First-principles data

Q: What does DFT (r2SCAN) give for tantalum segregated at the Mo(001)∥TiN(001) coincidence interface (one solute atom per 0.79 nm², matched at 8:9 surface cells, rotated by 45°, TiN strained by -0.7% and -0.7%) (remark: not checked against measurements; an idealized interface, with no sites tried inside the TiN)?
A: The ΔE$_{seg}$^s, bulk Mo substitutional site → Mo fracture surface (negative if segregation is favored) is -0.10 eV.

Task: estimate the TASK result for Mg$_{2}$Rh (space group I4/mmm) (remark: not checked against measurements).
Answer: areal ballistic conductance for transport normal to the (001) plane 0.643 ×10¹⁵ S/m², areal ballistic conductance for transport normal to the (100) plane 0.569 ×10¹⁵ S/m², areal ballistic conductance for transport normal to the (110) plane 0.507 ×10¹⁵ S/m², areal ballistic conductance for transport normal to the (101) plane 0.563 ×10¹⁵ S/m², areal ballistic conductance for transport normal to the (111) plane 0.526 ×10¹⁵ S/m² and ballistic conductance per area, mean over all planes 0.579 ×10¹⁵ S/m²